Calculated properties

- WAlO$_{4}$ (space group Cmmm, orthorhombic): RPA@r2SCAN E$_{form}$ -2.6 eV/atom
- UAsTe (space group P4/nmm): GGA-PBEsol E$_{form}$ -0.6 eV/atom
- Cu4SiGeS6 (space group P1): HSE (remark: doubtful: it includes the strain energy of another functional's geometry) E$_{form}$ -0.5 eV/atom
- AuIn$_{2}$SnBi (space group P3m1, trigonal): WC E$_{form}$ -0.1 eV/atom